Calculated properties

LAK on r²SCAN geometries gives a Zn atom (bonded to 5 O at 1.93 to 2.27 Å) in amorphous InGaZnO4 of low density (5.53 g/cm³) (defect-free, quenched sample 8) (remark: such values missed their lab check; a learned potential made the glass) a ⁶⁷Zn C_Q of -15.5 MHz.

r2SCAN meta-GGA predicts that a Zn atom (bonded to 4 O; 3.31 Å from the defect) at interstitial H (charge -1; as H on metal; nearest metals Zn at 1.8 Å, In at 1.9 Å, Ga at 2.7 Å, In at 3.2 Å and Ga at 3.2 Å) in amorphous 1:3:2 indium-gallium-zinc oxide (remark: such values missed their lab check; a learned potential made the glass; usually not the lowest form at this charge) has a ⁶⁷Zn C_Q of 23.8 MHz and a quadrupolar asymmetry parameter η<sub>Q</sub> of 0.68.

r2SCAN meta-GGA gives a Zn atom (bonded to 5 O; 3.94 Å from the defect) at an O vacancy (charge 0; the missing O was bonded to 2 Ga and 1 Zn; nearest metals Zn at 1.6 Å, Ga at 1.6 Å, Ga at 2.7 Å, Zn at 3.7 Å and Ga at 3.7 Å) in amorphous gallium zinc oxide with an atomic Ga:Zn ratio of 1:1 (remark: such values missed their lab check; a learned potential made the glass) a ⁶⁷Zn C_Q of -26.3 MHz and a quadrupolar asymmetry parameter η<sub>Q</sub> of 0.51.

r2SCAN meta-GGA gives a Zn atom (bonded to 4 O at 1.89 to 2.02 Å) in amorphous 4:2:3 indium-gallium-zinc oxide (no defects, quench #4) (remark: such values missed their lab check; a learned potential made the glass) a ⁶⁷Zn C_Q of -19.4 MHz and a quadrupolar asymmetry parameter η<sub>Q</sub> of 0.23.